Computed values

1. orthorhombic Rb2SnTeS5 in Cmc2_1: r2SCAN+rVV10 ⟨q_Bader⟩(Rb) 0.82 e, ⟨q_Bader⟩(Sn) 1.55 e, ⟨q_Bader⟩(Te) 1.26 e, ⟨q_Bader⟩(S) -0.89 e